{"formula": "Au2GeV2Se4", "sg": "P21/c", "xc": "r2SCAN+rVV10", "V 3d orbital occupancy per atom": 3.9, "barycentre of the filled part of the V 3d band referenced to the Fermi energy [eV]": -2.11, "Se 4p orbital occupancy per atom": 4.4, "barycentre of the filled part of the Se 4p band referenced to the Fermi energy [eV]": -3.47}
{"formula": "LiPtGa2", "sg": "Fm-3m, cubic", "xc": "r2SCAN", "Pt 5d orbital occupancy per atom": 9.0, "barycentre of the filled part of the Pt 5d band referenced to the Fermi energy [eV]": -4.10, "Ga 4s orbital occupancy per atom": 1.1, "barycentre of the filled part of the Ga 4s band referenced to the Fermi energy [eV]": -7.15, "Ga 4p orbital occupancy per atom": 2.3, "barycentre of the filled part of the Ga 4p band referenced to the Fermi energy [eV]": -4.05}
{"formula": "Y2TaIr4Ga3", "sg": "P-4m2, tetragonal", "xc": "r2SCAN", "Y 4d orbital occupancy per atom": 1.9, "barycentre of the filled part of the Y 4d band referenced to the Fermi energy [eV]": -2.79, "Ta 5d orbital occupancy per atom": 3.8, "barycentre of the filled part of the Ta 5d band referenced to the Fermi energy [eV]": -3.08, "Ir 5d orbital occupancy per atom": 8.0, "barycentre of the filled part of the Ir 5d band referenced to the Fermi energy [eV]": -2.95}
{"formula": "YRuGeSi", "sg": "P2_1/m, monoclinic", "xc": "r2SCAN", "Ge 4p orbital occupancy per atom": 2.9, "barycentre of the filled part of the Ge 4p band referenced to the Fermi energy [eV]": -3.33, "Si 3p orbital occupancy per atom": 2.7, "barycentre of the filled part of the Si 3p band referenced to the Fermi energy [eV]": -4.26}
{"formula": "AcCo4O8", "sg": "C2/m, monoclinic", "xc": "r2SCAN+U", "Co 3d orbital occupancy per atom": 7.1, "barycentre of the filled part of the Co 3d band referenced to the valence band edge Ev [eV]": -2.48, "Ac 6d orbital occupancy per atom": 0.9, "barycentre of the filled part of the Ac 6d band referenced to the valence band edge Ev [eV]": -3.95, "Ac 5f orbital occupancy per atom": 0.4, "barycentre of the filled part of the Ac 5f band referenced to the valence band edge Ev [eV]": -3.14}
{"formula": "ZrNbMoIr", "sg": "F-43m, cubic", "xc": "r2SCAN", "Zr 4d orbital occupancy per atom": 3.0, "barycentre of the filled part of the Zr 4d band referenced to the Fermi energy [eV]": -3.03, "Nb 4d orbital occupancy per atom": 4.1, "barycentre of the filled part of the Nb 4d band referenced to the Fermi energy [eV]": -2.97, "Mo 4d orbital occupancy per atom": 5.5, "barycentre of the filled part of the Mo 4d band referenced to the Fermi energy [eV]": -2.19}
{"formula": "Zr6WGa2", "sg": "P-62m", "xc": "r2SCAN", "Ga 4p orbital occupancy per atom": 2.5, "barycentre of the filled part of the Ga 4p band referenced to the Fermi energy [eV]": -1.86}
{"formula": "potassium tetracyanopalladate", "sg": "P2_1/c, monoclinic", "xc": "r2SCAN", "N 2p orbital occupancy per atom": 3.7, "barycentre of the filled part of the N 2p band referenced to the valence band edge Ev [eV]": -2.33}
{"formula": "Cs2BaInBr5", "sg": "Cmc2_1, orthorhombic", "xc": "r2SCAN+rVV10", "Cs 5p orbital occupancy per atom": 6.0, "barycentre of the filled part of the Cs 5p band referenced to the valence band edge Ev [eV]": -8.18, "Ba 5p orbital occupancy per atom": 6.0, "barycentre of the filled part of the Ba 5p band referenced to the valence band edge Ev [eV]": -12.62, "In 5s orbital occupancy per atom": 1.9, "barycentre of the filled part of the In 5s band referenced to the valence band edge Ev [eV]": -2.84}
{"formula": "YIr2Ge4", "sg": "Pnma, orthorhombic", "xc": "r2SCAN", "Ge 4p orbital occupancy per atom": 2.6, "barycentre of the filled part of the Ge 4p band referenced to the Fermi energy [eV]": -4.10}
{"formula": "PdAg2Au", "sg": "P4/mmm, tetragonal", "xc": "r2SCAN", "Pd 4d orbital occupancy per atom": 9.5, "barycentre of the filled part of the Pd 4d band referenced to the Fermi energy [eV]": -2.03, "Ag 4d orbital occupancy per atom": 9.9, "barycentre of the filled part of the Ag 4d band referenced to the Fermi energy [eV]": -4.43, "Au 5d orbital occupancy per atom": 9.8, "barycentre of the filled part of the Au 5d band referenced to the Fermi energy [eV]": -4.12}
{"formula": "Ag6SeSCl2", "sg": "P1, triclinic", "xc": "r2SCAN", "Ag 4d orbital occupancy per atom": 9.8, "barycentre of the filled part of the Ag 4d band referenced to the valence band edge Ev [eV]": -3.23, "Se 4p orbital occupancy per atom": 4.8, "barycentre of the filled part of the Se 4p band referenced to the valence band edge Ev [eV]": -2.62, "S 3p orbital occupancy per atom": 4.9, "barycentre of the filled part of the S 3p band referenced to the valence band edge Ev [eV]": -3.11}
{"formula": "Ag3Pd3Se8", "sg": "R-3m, rhombohedral", "xc": "r2SCAN", "Ag 4d orbital occupancy per atom": 9.7, "barycentre of the filled part of the Ag 4d band referenced to the Fermi energy [eV]": -4.40, "Pd 4d orbital occupancy per atom": 8.7, "barycentre of the filled part of the Pd 4d band referenced to the Fermi energy [eV]": -3.98, "Se 4p orbital occupancy per atom": 4.4, "barycentre of the filled part of the Se 4p band referenced to the Fermi energy [eV]": -3.40}
{"formula": "C20H38N2O8", "sg": "P-1", "xc": "r2SCAN+rVV10", "C 2p orbital occupancy per atom": 2.7, "barycentre of the filled part of the C 2p band referenced to the valence band edge Ev [eV]": -5.22, "H 1s orbital occupancy per atom": 0.7, "barycentre of the filled part of the H 1s band referenced to the valence band edge Ev [eV]": -5.09, "O 2p orbital occupancy per atom": 4.5, "barycentre of the filled part of the O 2p band referenced to the valence band edge Ev [eV]": -3.23}
{"formula": "Cu2TeBr", "sg": "P4mm, tetragonal", "xc": "r2SCAN+rVV10", "Br 4p orbital occupancy per atom": 5.5, "barycentre of the filled part of the Br 4p band referenced to the Fermi energy [eV]": -4.35}
{"formula": "LaMoN3", "sg": "R3c", "xc": "r2SCAN", "N 2p orbital occupancy per atom": 3.9, "barycentre of the filled part of the N 2p band referenced to the valence band edge Ev [eV]": -2.66}
{"formula": "TiNi2ZnAl4", "sg": "I4/mmm, tetragonal", "xc": "r2SCAN", "Ti 3d orbital occupancy per atom": 3.3, "barycentre of the filled part of the Ti 3d band referenced to the Fermi energy [eV]": -1.38, "Ni 3d orbital occupancy per atom": 8.9, "barycentre of the filled part of the Ni 3d band referenced to the Fermi energy [eV]": -2.43, "Zn 3d orbital occupancy per atom": 9.9, "barycentre of the filled part of the Zn 3d band referenced to the Fermi energy [eV]": -7.46}
{"formula": "antimony(III) selenide", "sg": "Fdd2, orthorhombic", "xc": "r2SCAN+rVV10", "Sb 5s orbital occupancy per atom": 1.9, "barycentre of the filled part of the Sb 5s band referenced to the valence band edge Ev [eV]": -8.74, "Sb 5p orbital occupancy per atom": 2.5, "Se 4p orbital occupancy per atom": 4.4, "barycentre of the filled part of the Se 4p band referenced to the valence band edge Ev [eV]": -2.87}
{"formula": "C10H13Cl2N3O4", "sg": "P-1, triclinic", "xc": "r2SCAN+rVV10", "N 2p orbital occupancy per atom": 3.8, "barycentre of the filled part of the N 2p band referenced to the valence band edge Ev [eV]": -5.39, "Cl 3p orbital occupancy per atom": 5.1, "barycentre of the filled part of the Cl 3p band referenced to the valence band edge Ev [eV]": -3.13}
{"formula": "barium hexathiodiphosphate(IV)", "sg": "P2_1/c, monoclinic", "xc": "r2SCAN+rVV10", "Ba 5p orbital occupancy per atom": 6.0, "barycentre of the filled part of the Ba 5p band referenced to the valence band edge Ev [eV]": -11.68, "P 3p orbital occupancy per atom": 2.9, "S 3p orbital occupancy per atom": 4.8, "barycentre of the filled part of the S 3p band referenced to the valence band edge Ev [eV]": -1.83}
{"formula": "VHSeS", "sg": "R3m, rhombohedral", "xc": "r2SCAN+rVV10", "V 3d orbital occupancy per atom": 3.9, "barycentre of the filled part of the V 3d band referenced to the valence band edge Ev [eV]": -2.86, "H 1s orbital occupancy per atom": 1.0, "barycentre of the filled part of the H 1s band referenced to the valence band edge Ev [eV]": -6.24, "Se 4p orbital occupancy per atom": 4.2, "barycentre of the filled part of the Se 4p band referenced to the valence band edge Ev [eV]": -2.99}
{"formula": "La2Zn3InGa4", "sg": "P-4m2, tetragonal", "xc": "r2SCAN", "La 5d orbital occupancy per atom": 2.3, "barycentre of the filled part of the La 5d band referenced to the Fermi energy [eV]": -2.39, "La 4f orbital occupancy per atom": 0.2, "barycentre of the filled part of the La 4f band referenced to the Fermi energy [eV]": -1.54, "Zn 3d orbital occupancy per atom": 9.9, "barycentre of the filled part of the Zn 3d band referenced to the Fermi energy [eV]": -7.68}
{"formula": "C11H11BrO2", "sg": "P-1, triclinic", "xc": "r2SCAN+rVV10", "C 2p orbital occupancy per atom": 2.8, "barycentre of the filled part of the C 2p band referenced to the valence band edge Ev [eV]": -4.76, "H 1s orbital occupancy per atom": 0.7, "barycentre of the filled part of the H 1s band referenced to the valence band edge Ev [eV]": -5.54, "O 2p orbital occupancy per atom": 4.4, "barycentre of the filled part of the O 2p band referenced to the valence band edge Ev [eV]": -3.72}
{"formula": "NbMn2Ni9", "sg": "P4/mmm, tetragonal", "xc": "r2SCAN", "Nb 4d orbital occupancy per atom": 4.4, "barycentre of the filled part of the Nb 4d band referenced to the Fermi energy [eV]": -3.57, "Mn 3d orbital occupancy per atom": 5.7, "barycentre of the filled part of the Mn 3d band referenced to the Fermi energy [eV]": -2.66, "Ni 3d orbital occupancy per atom": 8.8, "barycentre of the filled part of the Ni 3d band referenced to the Fermi energy [eV]": -2.22}
{"formula": "ScIr2Ga4", "sg": "R-3m, rhombohedral", "xc": "r2SCAN", "Sc 3d orbital occupancy per atom": 2.0, "barycentre of the filled part of the Sc 3d band referenced to the Fermi energy [eV]": -2.66, "Ir 5d orbital occupancy per atom": 8.1, "barycentre of the filled part of the Ir 5d band referenced to the Fermi energy [eV]": -2.95, "Ga 4s orbital occupancy per atom": 1.1, "barycentre of the filled part of the Ga 4s band referenced to the Fermi energy [eV]": -7.16}
{"formula": "La2Ni4AgSb3", "sg": "P-4m2", "xc": "r2SCAN", "Ag 4d orbital occupancy per atom": 9.8, "barycentre of the filled part of the Ag 4d band referenced to the Fermi energy [eV]": -5.18, "Sb 5s orbital occupancy per atom": 1.5, "barycentre of the filled part of the Sb 5s band referenced to the Fermi energy [eV]": -10.13, "Sb 5p orbital occupancy per atom": 3.7, "barycentre of the filled part of the Sb 5p band referenced to the Fermi energy [eV]": -3.59}
{"formula": "La5Rh3", "sg": "P-1, triclinic", "xc": "r2SCAN", "La 5d orbital occupancy per atom": 2.1, "barycentre of the filled part of the La 5d band referenced to the Fermi energy [eV]": -1.89, "La 4f orbital occupancy per atom": 0.2, "barycentre of the filled part of the La 4f band referenced to the Fermi energy [eV]": -1.99, "Rh 4d orbital occupancy per atom": 8.3, "barycentre of the filled part of the Rh 4d band referenced to the Fermi energy [eV]": -2.57}
{"formula": "La8As4PS3", "sg": "R-3m, rhombohedral", "xc": "r2SCAN+rVV10", "La 5d orbital occupancy per atom": 2.0, "La 4f orbital occupancy per atom": 0.2, "barycentre of the filled part of the La 4f band referenced to the Fermi energy [eV]": -2.30, "As 4s orbital occupancy per atom": 1.5, "barycentre of the filled part of the As 4s band referenced to the Fermi energy [eV]": -10.42, "As 4p orbital occupancy per atom": 3.7}
{"formula": "K3SrPu2O9", "sg": "Cm, monoclinic", "xc": "r2SCAN+U", "O 2p orbital occupancy per atom": 4.6, "barycentre of the filled part of the O 2p band referenced to the valence band edge Ev [eV]": -2.54}
{"formula": "Pd2IrTe6", "sg": "P-31m, trigonal", "xc": "r2SCAN+rVV10", "Pd 4d orbital occupancy per atom": 9.1, "barycentre of the filled part of the Pd 4d band referenced to the Fermi energy [eV]": -3.76, "Ir 5d orbital occupancy per atom": 8.1, "barycentre of the filled part of the Ir 5d band referenced to the Fermi energy [eV]": -2.98, "Te 5s orbital occupancy per atom": 1.9, "barycentre of the filled part of the Te 5s band referenced to the Fermi energy [eV]": -11.66}
{"formula": "MnCuAuZn", "sg": "F-43m", "xc": "r2SCAN", "Mn 3d orbital occupancy per atom": 5.6, "barycentre of the filled part of the Mn 3d band referenced to the Fermi energy [eV]": -3.31, "Cu 3d orbital occupancy per atom": 9.8, "barycentre of the filled part of the Cu 3d band referenced to the Fermi energy [eV]": -3.08, "Au 5d orbital occupancy per atom": 9.7, "barycentre of the filled part of the Au 5d band referenced to the Fermi energy [eV]": -5.46}
{"formula": "Ba2As2Se5", "sg": "Ima2, orthorhombic", "xc": "r2SCAN+rVV10", "Ba 5p orbital occupancy per atom": 6.0, "barycentre of the filled part of the Ba 5p band referenced to the valence band edge Ev [eV]": -12.78, "As 4s orbital occupancy per atom": 1.8, "barycentre of the filled part of the As 4s band referenced to the valence band edge Ev [eV]": -10.39, "As 4p orbital occupancy per atom": 2.9, "Se 4p orbital occupancy per atom": 4.8}